At the HSE06 level, WIrCo2 (Cmcm) shows a calculated band gap Eg of 0.00 eV.
At the LDA level, Cu substituting for Sb (5-fold site) in stibnite Sb2S3 (Pnma) (1 in 16) shows a total magnetization of the cell of 0.000 μB and a max. atomic spin moment ms of 0.000 μB.
According to r2SCAN, ordered Ga0.5Al0.5P0.25Sb0.75 (Pmm2) has a B0 of 61 GPa.
At the r2SCAN level, perovskite YGaO3 shows a lattice parameter a of 5.544 Å, a b lattice parameter of 7.555 Å and a c of 5.263 Å.
At the HSE06 level, Se substituting for S in CsRbS2 (Imm2) (4.17% Se) shows a calculated widest DOS gap near the Fermi level EF of 2.736 eV and a calculated E_gap (HOMO-LUMO) of 2.736 eV.
According to HSE06, a neutral Zn vacancy (site 1 of 3) in Cd3Zn3S4Te2 (Cm) (36-atom cell, from the pure elements) has an E_f of 2.23 eV.
At the PBEsol+DMFT level, Fe3Al4 (C2/m) shows a largest lasting magnetic moment of any d shell in the paramagnetic regime of 1.462 μB and a largest instantaneous d-shell magnetic moment of 2.102 μB.
At the SevenNet-0 (machine-learned potential) level, Au5CuNi3 (Fmm2) (remark: doubtful: it relaxed to a cell whose proportions differ from the given one's by over 8%) shows a formation energy per atom of 0.08 eV/atom.
At the PBEsol+DMFT level, a neutral Ti vacancy (next to 3 C) in Ti3CAsN (P-3m1) (48-atom cell) shows a largest lasting magnetic moment of any d shell in the paramagnetic regime of 0.116 μB and a largest instantaneous d-shell magnetic moment of 1.549 μB.
At the r2SCAN+SOC level, a neutral Cu vacancy in TiAgCu4 (F-43m) (24-atom cell) shows a density of states N(E) averaged over approximately EF ± 0.4 eV of 0.573 states/eV per atom.
At the r2SCAN+SOC level, Ga on the Ti site in Heusler TiCu2Al (1 in 8) shows a substitution energy E_sub of 1.29 eV.
At the rVV10 level, Ga on the Ta site in 2H-tantalum diselenide (1 in 8) shows a substitution energy E_sub of 2.78 eV.
According to PBEsol, CuAg3O4 (Fmmm) has a longitudinal acoustic velocity (polycrystalline average) of 4.543 km/s, a transverse sound velocity vt of the polycrystalline aggregate of 1.344 km/s and a Debye temperature derived from elastic moduli of 192.2 K.
According to MS1, a neutral S vacancy (next to 2 Mo and 1 Re) in Mo3ReS6Se2 (Pmm2) (24-atom cell) has a density of states N(E) averaged over approximately EF ± 0.4 eV of 0.174 states/eV per atom.
At the BEEF-vdW level, MgPtO3(11-20) (R3c) (7.7 Å film) (remark: doubtful: it includes the strain energy of another functional's geometry) shows a surface formation energy of 1.78 J/m².
According to PBEsol, EuCd2Sb2 (P-3m1) has a volume of 28.4 Å³/atom.